Computed values

| crystal | system | method | electron affinity [eV] |
|---|---|---|---|
| BiSb5Se9 | sheet | DFT-PBEsol | 4.96 |